Simulation summary

LiScSnPbO6 [R3]
functional: SevenNet-l3i5 (machine-learned potential)
E_f: -1.9 eV atom⁻¹

CuGa3P2S2 [P-4m2]
functional: PBEsol
E_f: -0.5 eV atom⁻¹

ScGa3N3As [P3m1]
functional: HSE06
E_f: -0.6 eV atom⁻¹

AgGaSnS4 [I-4]
functional: HSE06
remark: doubtful: it includes the strain energy of another functional's geometry
E_f: -0.5 eV atom⁻¹

LuGaTe3 [Cmc21]
functional: r2SCAN+D3(BJ)-ATM
E_f: -1.0 eV atom⁻¹

La2Ag4Zn3In [Amm2]
functional: r2SCAN
E_f: -0.3 eV atom⁻¹

PdAu7 [Fm-3m]
functional: PET-OMAD-S (machine-learned potential)
E_f: 0.0 eV atom⁻¹

SrH2CaO2BrCl [Cm]
functional: MACE-MPA-0 (machine-learned potential)
E_f: -2.2 eV atom⁻¹

BaMgPd2Zn [I-4m2]
functional: r2SCAN+SOC
E_f: -0.5 eV atom⁻¹

IrPTe [P213]
functional: SOGGA11
E_f: -0.7 eV atom⁻¹

LaAlCO [P63mc]
functional: PBEsol
E_f: -1.5 eV atom⁻¹

TaNbIn [I4mm]
functional: SOGGA
E_f: 0.0 eV atom⁻¹